First-principles data

Q: What does DFT-HSE06 give for Pb2Zn2SeTe3 [P3m1]?
A: The theoretical bandgap energy is 1.2 eV.

Task: estimate the r²SCAN+rVV10 result for HfMoSn2Se8 [C2/m] (-2.25% biaxial strain in the (010) plane).
Answer: magnetization M 0.2 μB/atom

Q: What does DFT-HSE06 give for Cd2SeTe [P3m1]?
A: The E_f is -0.7 eV per atom.

Q: What does WC give for KMgBi [P4/nmm]?
A: The V/N is 33 Å3/atom.

Task: estimate the DFT-r2SCAN result for CoNi5 [Amm2].
Answer: DOS within ~0.2 eV of EF 1.304 states/eV per atom, spin polarization near EF -78.27 % and largest local spin magnetic moment μ_spin 2.052 Bohr magnetons

Q: What does HISS give for urea phase IV (CH4N2O) (at 1 GPa)?
A: The electron effective mass is 1.96 m0.

Task: estimate the DFT-r2SCAN result for Ti5TeS3 [Cm].
Answer: V/N 18 Å3/atom

Task: estimate the DFT-HSE06 result for Mg2HgZnS4 [I-42m].
Answer: theoretical bandgap energy 2.8 eV